First-principles data

At the LAK on r2SCAN geometries level, an O atom (bonded to 3 In and 1 Ga; 2.95 Å from the defect) at interstitial H (charge +1; as a hydroxyl; nearest metals In at 2.6 Å, Ga at 2.6 Å, In at 2.7 Å, Ga at 2.8 Å and In at 2.8 Å) in amorphous In-Ga-Zn oxide (In:Ga:Zn = 2:1:1) (remark: such values missed their lab check; a learned potential made the glass) shows a quadrupole coupling C_Q of ¹⁷O of -2.74 MHz. According to B2GP-PLYP-D3(BJ)//ωB97X-D3(BJ), gaseous IrCp(CO)(SMe2) (name: carbonyl(cyclopentadienyl)(dimethyl sulfide)iridium) (remark: not checked against measurements; the ion is at best metastable) has an anion vertical detachment energy (the anion is in loosely held pieces) of 2.23 eV. At the LAK on r2SCAN geometries level, an H atom (neighbours Ga at 1.66 Å (which has 3 O), In at 2.40 Å (4 O); nearest O at 2.79 and 2.80 Å) at an O vacancy holding one H (charge 0; as H on metal; the missing O was bonded to 2 In, 1 Ga and 1 Zn; nearest metals Ga at 1.9 Å, In at 2.4 Å, Zn at 2.5 Å, In at 2.6 Å and In at 3.6 Å) in amorphous In-Ga-Zn-O (In:Ga:Zn = 3:2:1) (remark: a learned potential made the glass; it may ionize in a larger cell; this form is never the stable one in HSE06) shows a net s spin on the atom (in its PAW sphere) of 0.031 electrons. According to rev-vdW-DF2, breakdown of CCHCHCCHC* into CCHCHC* and CHC* on an Rh(111) surface carrying a preadsorbed N layer of 4.0 atoms per nm² (1.01 nm² surface supercell) (remark: this method missed its lab check on clean surfaces' barriers) has a reverse activation barrier from the separately adsorbed products of 1.11 eV and an energy of the transition state less that on the clean surface, both relative to the gas of 1.00 eV. At the HSE06-D3(BJ)//r2SCAN+rVV10 with a CCSD(T) cluster correction level, the etch step (*Ge)(*GeH)2GeH + MeOH(g) → (*Ge)(*GeH)2Ge(OCH3) + H2(g) (MeOH replacing H) on H-terminated Ge(110) (one H per surface Ge atom) (1.36 nm² supercell) (remark: r2SCAN+rVV10 missed its lab check on barriers) shows an activation barrier (from the adsorbed state) of 2.02 eV, a transition-state energy (relative to the separated reactants) of 1.81 eV, a reverse barrier (from the adsorbed products) of 1.97 eV and an overall barrier (largest rise from any state to a later one, desorption included) of 2.02 eV. According to PBE0-D3(BJ)//ωB97X-D3(BJ), the gas-phase dissociative ionization e⁻ + ZrCp(NMe2) → ZrCp + NMe2⁺ + 2 e⁻ (remark: not checked against measurements; a ground state's spin is unsure; the ion is taken intact, though it has a lower isomer) has a thermochemical threshold energy at 0 K of 12.33 eV. At the r2SCAN+rVV10 level, MoF6 adsorbed on Ru(0001), with a full layer of H in fcc hollows (coverage 0.99 per nm², intact) (remark: not checked against measurements) shows an adsorption energy (negative if bound) of -0.58 eV. According to HSE06 ΔSCF on r2SCAN+rVV10 geometries, a Hf atom (in H2HfO2; bonded to 2 O, and to 2 O of the surface) of the adsorbed product of the step O-H* + O-Hf(OH)3* → (O)2Hf(OH)2* + H2O (earlier: HfCl4 binds at O-H and loses Cl as HCl, then H2O replaces the grafted group's Cl with OH, releasing HCl (three times)) on hydroxylated monoclinic HfO2(-111), with 2.3 terminal OH and 2.3 bridging OH per nm² (coverage 0.76 per nm²) (remark: its lab check passed, but had no case like this; the product may have lower forms; less sure for a transition metal in a compound) has a core-level Hf 4f7/2 binding-energy shift (relative to the substrate's own line) of 0.32 eV.